First-principles data

low-density a-InGaZnO4 (ρ = 4.75 g/cm³), O atom (bonded to 1 Ga and 2 Zn at 1.83 to 1.92 Å), quenched, defect-free, sample ID 2 / HSE06 on r2SCAN geometries (remark: such values missed their lab check; a learned potential made the glass) / ¹⁷O C_Q: 5.10 MHz
gas-phase dissociative electron attachment e⁻ + GaH2(SMe) → GaH2 + SMe⁻ / B2GP-PLYP-D3(BJ)//ωB97X-D3(BJ) (remark: not checked against measurements) / thermodynamic threshold energy at 0 K: 1.84 eV
bare cubic TaN(100), distorted, Br atom (bonded to Ta of the surface) of reacted HBr (split into Br (on Ta) and H (on Ta)), coverage 0.65 per nm² / PBEsol ΔSCF on r2SCAN+rVV10 geometries (remark: not checked against measurements; the thin slab distorts; the surface is metastable, as it has a lower form; the slab is probably too thin, so it may be 0.4 eV off; other products may be lower) / Br 3d5/2 core-electron binding energy shift (ΔCEBE) relative to Br bound to H in an isolated HBr molecule once the adsorbate-free substrate's work function is added: -5.11 eV
Al in Fm-3m, Zn on Al's site at the top of the slip by 1/6[11-2] on (111) / RPBE on r2SCAN geometries (remark: not checked against measurements) / ΔE_seg (site adjacent to the fault plane, nearest position, negative = segregation favored): -0.009 eV
amorphous In-Zn mixed oxide with a molar In-to-Zn ratio of 1:3, Zn atom (bonded to 4 O; 2.98 Å from the defect) at interstitial H (charge -1; as a hydroxyl; nearest metals Zn at 2.0 Å, Zn at 2.2 Å, Zn at 2.6 Å, In at 2.6 Å and Zn at 2.7 Å) / LAK on r2SCAN geometries (remark: such values missed their lab check; a learned potential made the glass; it may ionize in a larger cell; metals trap two of the electrons, and in HSE06 such forms are almost never as stable as charge +1) / C_Q (e²qQ/h) of ⁶⁷Zn: 33.6 MHz
W in Im-3m, Rh on W's site at the top of the slip by 1/2[11-1] on (112) / r²SCAN (remark: not checked against measurements) / ΔE_seg (site adjacent to the fault plane, nearest position, negative = segregation favored): -1.286 eV
Ta(110) whose terrace holds 4.9 Cl atoms per nm², etch step *TaCl3 + *Cl → TaCl4(g) (the Ta is an adatom, and takes Cl from the terrace), 1.23 nm^2 surface supercell / rev-vdW-DF2//r2SCAN+rVV10 (remark: not checked against measurements; the open-shell product is less sure) / net reaction energy after product desorption: 4.35 eV / product desorption energy from the most stable adsorption geometry found: 4.15 eV
low-cristobalite SiO2(101) carrying 4.9 single silanol (≡Si–OH) sites per nm², etch step (*NH)(*O)2SiF + HF(g) + NH3(g) → (*NH)(*O)SiF2 + *OH + NH3(g) (HF breaking the Si-O back bond, with NH3 as the proton's relay; NH in place of one of the site's O neighbours), supercell cross-section 1.63 nm² / HSE06-D3(BJ)//r2SCAN+rVV10 (remark: not checked against measurements; a lower adsorbed state, with the proton already passed, may exist) / combined adsorption energy E_ads of both molecules in the pre-reaction complex (negative if favourable): -1.42 eV
amorphous Al2O3 with 7.2×10¹⁴ OH/cm², reaction O-H* + Mo(MeCp)(CO)2(NO) → O-Mo(CO)2(NO)* + MeCpH (Mo(MeCp)(CO)2(NO) = dicarbonyl(methylcyclopentadienyl)(nitrosyl)molybdenum) at a full inhibitor layer of aniline (bound by aniline + OH* → C6H6N* + H2O; 4.5 per nm²), simulation cell cross-section 1.11 nm² / HSE06-D3(BJ)//r2SCAN+rVV10 (remark: not checked against measurements; from a constrained structure, not a true saddle; one patch of a glass that a learned potential made; the slab has a lower form) / ETS relative to the separated reactants: 7.16 eV / activation energy from the adsorbed state: 7.80 eV / change in transition-state energy due to the inhibitor (inhibited − uninhibited, most favorable site on each): 6.95 eV
an isolated pair of neutral Re and Hg atoms, lowest electronic state found, head-on collision, by centre-of-mass energy / scalar-relativistic MP2 (remark: not checked against measurements) / r_min at 300 eV: 1.025 Å
hydrogen-terminated Si(110) surface, reaction H* + H* → H2(g) (recombinative desorption) at two bonded surface atoms (Si-H and Ge-H), periodic surface cell, 1.25 nm² / r2SCAN+rVV10 (remark: other bonds change too; the surface rearranged as it relaxed) / zero-point energy correction to the activation energy: -0.10 eV / difference in zero-point energy between the separated products and the reactant state (products minus reactant): -0.16 eV
Rh cluster with 6 atoms on Ti(0001), lowest-lying isomer found, unreacted with the support / r2SCAN+rVV10 (remark: this method missed its lab check; a larger cell may hold a lower, longer shape; the slab's magnetism may be an artefact) / cluster binding energy per atom vs. separated adatoms on the surface (positive = bound): 0.28 eV / energy cost of splitting off one atom as an isolated adatom: 0.42 eV / per-atom energy with the bulk metal as zero: -0.80 eV / binding energy per atom relative to free atoms (positive = bound): 6.59 eV / splitting energy into 4-atom + 2-atom adsorbed clusters: 0.35 eV / splitting energy into 3-atom + 3-atom adsorbed clusters: 0.40 eV
5-layer stack of MoS2 in AbA CaC AbA BcB CbC stacking, anion positions in capital letters, lowest atomic plane first / DFT-LDA (remark: not checked against measurements) / a (fixed at the monolayer value): 3.120 Å / electrostatic potential of the top vacuum region relative to the bottom one: -82.3 mV / 2D sheet polarization normal to the plane (positive toward the top): -0.729 pC/m
gaseous P(NH2)2⁻, anion of: diamidophosphorus / ωB97M-V//ωB97X-D3(BJ) / multiplicity of the electronic ground state: 1
CH2CH adsorbed on Si-terminated IrSi(011) (axes b < a < c) / rev-vdW-DF2 / shortest C-Si distance (adsorbate C, surface Si): 1.86 Å / shortest C-Ir distance (adsorbate C, surface Ir): 2.21 Å / d(C–H) in the adsorbate: 1.10 Å / carbon–carbon bond length in the adsorbate: 1.53 Å
gaseous RuS2, name: ruthenium disulfide / r2SCAN-D4//ωB97X-D3(BJ) (remark: the singlet is spin-contaminated, so the true gap is probably about twice this; a ground state's spin is unsure) / singlet–triplet splitting ΔEST (singlet minus triplet, no ZPE): 0.15 eV
an isolated pair of neutral He and Ag atoms, lowest electronic state found / scalar-relativistic r2SCAN / HOMO level at 0.3 Å separation: -3.32 eV / HOMO level at 0.35 Å separation: -3.37 eV / HOMO level at 0.4 Å separation: -3.41 eV / HOMO level at 0.45 Å separation: -3.44 eV / HOMO level at 0.5 Å separation: -3.46 eV / HOMO level at 0.6 Å separation: -3.52 eV
single Ga adatom on a free-standing pristine GaSe monolayer / RPBE on r2SCAN+rVV10 geometries (remark: the same calculation in r2SCAN+rVV10 missed its lab check; may not be converged) / binding energy at the most stable site, relative to the free atom (positive = bound): 0.48 eV / energy at the penetration transition state, referenced to the free atom: 1.12 eV
β-phase ZrF4(100) with a single added ZrF4 unit, reaction Zr* + 4 F* + CH3OH(g) → ZrF3(OCH3)(g) + HF(g) at the added Zr atom (originally bonded to 6 F), 1.54 nm^2 surface supercell / rev-vdW-DF2//r2SCAN+rVV10 (remark: r2SCAN+rVV10 missed its lab check on which materials etch) / overall reaction energy per atom removed: 1.68 eV
rutile SnO2 in P42/mnm, Si on Sn's site, charge +1, spin 1/2, about C2v symmetry, nucleus: Sn with 6 O at 2.03 to 2.24 Å, 2.24 Å from the atom with the most spin, mean of 2 alike / HSE (remark: the isotropic part lacks core polarization) / ¹¹⁹Sn isotropic hyperfine parameter: 100 MHz / ¹¹⁹Sn dipolar hyperfine coupling T (A∥ = a_iso + 2T): 6.11 MHz
gas-phase reaction In(OiPr)3 → In(OiPr)2 + OiPr / CCSD(T)//PBE0-D3(BJ) (remark: not checked against measurements) / bond-breaking enthalpy at 298 K: 316.3 kJ mol⁻¹
LaB2C2 in P4/mbm, DFT-r2SCAN optimised crystal structure / HSE06 + Boltzmann transport with a constant mean free path (remark: the same calculation in r2SCAN missed its lab check) / ordinary Hall effect (OHE) coefficient in a weak a-axis magnetic field at 295 K (negative for electrons): -2.86 ×10⁻¹⁰ m³/C / ordinary Hall coefficient R0 in the low-field limit (T = 295 K, H ∥ c, negative for electrons): -3.08 ×10⁻¹⁰ m³/C / ordinary ⟨RH⟩ (295 K, B → 0, orientation average): -2.93 ×10⁻¹⁰ m³/C
t-HfO2:Al (P42/nmc) with 6.25% Al on the cation sublattice and 1.56% charge-compensating V_O on the O sublattice, polar-phase (001) in-plane lattice, ε∥ = -1%, this phase in its lowest-energy epitaxial orientation, single quasirandom Hf30Al2O63 supercell / DFT-LDA (remark: not checked against measurements; the tetragonal cell is distorted, and is tetragonal only on average) / smallest of the three pseudocubic lattice parameters: 4.909 Å / median of the three pseudocubic lattice parameters: 5.039 Å / longest pseudocubic lattice parameter: 5.115 Å
SiO2 on Si0.75Ge0.25(110) coherently strained to Si, Si dangling bond (backed by three Si, a centre of the Pb family) near the interface, 0.9 Å into the Si0.75Ge0.25 from interface 1, total charge 0, reaction: Si• + H2 → Si-H + H / LC-ωPBE (remark: one path at one site in one model; the released atom ends up bonded, not free; the reactants have a lower arrangement; the same calculation in HSE06 missed its lab check) / forward reaction barrier: 1.18 eV
gas-phase reaction Si(iPr)Cl3 → SiHCl3 + propene / ωB97M-V//PBE0-D3(BJ) (remark: not checked against measurements) / one-step activation enthalpy at 298 K: 342.3 kJ mol⁻¹ / ΔG‡ (298 K, 1 bar), one step: 343 kJ mol⁻¹ / ΔG‡ (500 K, 1 bar), one step: 344 kJ mol⁻¹ / ΔG‡ (700 K, 1 bar), one step: 346 kJ mol⁻¹
amorphous In-Ga-Zn oxide (In:Ga:Zn = 5:1:6), O atom (neighbours In at 2.06 Å (which has 6 O), In at 2.07 Å (5 O), Zn at 2.25 Å (5 O), In at 2.27 Å (6 O)), defect-free, quenched sample 1 / r²SCAN (remark: not checked against measurements; a learned potential made the glass) / ΔEB(O 1s, initial state) with respect to the pristine-film O average: -0.48 eV
gaseous IrCp(C2H4)(CO), name: carbonyl(cyclopentadienyl)(ethylene)iridium / PBE0-D3(BJ)//ωB97X-D3(BJ) (remark: not checked against measurements; the ion is at best metastable; a dipole-bound anion wouldn't show in this basis) / EA_adiab: -0.34 eV
O* on Ru(0001) with 5.9 pre-adsorbed N* per nm², cell cross-section 1.02 nm^2 / rev-vdW-DF2 / shortest O-Ru distance (adsorbate O, surface Ru): 1.96 Å
L21 Pd2ZrAl / TASK (remark: not checked against measurements; the lattice has imaginary phonons at 295 K in one or more functionals) / total Fermi surface area, summed over both spins: 28.1 Å⁻² / mean Fermi velocity vF: 5.42 ×10⁵ m/s / DOS at EF: 0.583 states/(eV atom)
gas-phase dissociation Ir(MeCp)(C4H6)⁻ (rearranged) → Ir(C4H6) + MeCp⁻, ligand: butadiene / ωB97M-V//ωB97X-D3(BJ) (remark: not checked against measurements; the ion is at best metastable) / E_diss at 0 K: 3.21 eV
aqueous [Cu(C2H7NO)(H2O)]⁺, linear, singlet, ligand bound by 1 amine N, protonated at alcohol O; ligand, in any protonation state: ethanolamine / ωB97M-V/SMD//B3LYP-D4 with 12 explicit outer waters / intrinsic atomic orbital charge summed over the explicit outer waters: 0.17 e
isolated Mo adatom on Ir(111) under 1.5% biaxial tensile strain / r2SCAN+rVV10 (remark: not checked against measurements) / hopping diffusion barrier E_hop along the lowest-barrier direction: 0.604 eV